formula, system, functional, remark, result
surface step Si2H6* + Cl* → SiH3SiH2* + HCl* on an Mo(110) slab carrying 8.9 preadsorbed Cl atoms per nm², surface cell area 1.12 nm², harmonic transition-state theory on rev-vdW-DF2, "this method missed its lab check on clean surfaces' barriers; an adsorbed state may be short-lived; the layer rearranges into a higher form than its reference, and a lower one may exist; only an estimate, as no saddle converged", "log10 of the forward rate constant in site⁻¹ s⁻¹ at 200 °C and unit coverages -4.9; log10 of the forward rate constant in site⁻¹ s⁻¹ at 300 °C and unit coverages -2.0; log10 of the forward rate constant in site⁻¹ s⁻¹ at 400 °C and unit coverages 0.0; log10 of the reverse rate constant in s⁻¹ at 300 °C, per site at unit coverages 3.4"
splitting of CCHCHC(O)CHC* into co-products CHCHC* and CCHCO* on the (111) face of rhodium, -, harmonic transition-state theory on r2SCAN+rVV10//rev-vdW-DF2, the same calculation in rev-vdW-DF2 missed its lab check on barriers; the slab's lower magnetic state isn't used, "log10(kf/s⁻¹) at 200 °C 3.4; log10(kf/s⁻¹) at 300 °C 5.2; log10(kf/s⁻¹) at 400 °C 6.5; log10 of the reverse rate constant in s⁻¹ at 300 °C, per site at unit coverages 4.8"
"cleavage of iodine from surface-bound SiCl3I, with SiCl3 and I both staying adsorbed, on NiSi2(111) terminated by silicon", -, harmonic transition-state theory on RPBE//rev-vdW-DF2, "the reactant is unbound in this method, so this means little", log10(kf/s⁻¹) at 200 °C 4.9; log10(kf/s⁻¹) at 300 °C 6.2; log10(kf/s⁻¹) at 400 °C 7.1
decomposition of the RuO adsorbate to Ru and O adatoms on aluminum-terminated RuAl(100), -, harmonic transition-state theory on rev-vdW-DF2, this method missed its lab check on barriers; the program warned about an electronic state, "log10(kf/s⁻¹) at 200 °C 7.6; log10(kf/s⁻¹) at 300 °C 8.6; log10(kf/s⁻¹) at 400 °C 9.3; log10 of the reverse rate constant in s⁻¹ at 300 °C, per site at unit coverages 4.4"